We ran PBEsol on HSE06 geometries on a C-for-O substitution adjacent to an Y-for-Hf substitution (CO–YHf) in monoclinic hafnia [No. 14] (charge 0, spin 1/2, on the O site with 3 Hf at a mean 2.08 Å, about C1 symmetry, nucleus: Hf with 7 O at 2.04 to 2.24 Å, 3.15 Å from the atom with the most spin) (remark: the isotropic part lacks core polarization) and found that its isotropic component of the ¹⁷⁷Hf hyperfine tensor is 27.1 MHz and its dipolar ¹⁷⁷Hf hyperfine coupling constant T (A∥ = a_iso + 2T) is 1.93 MHz.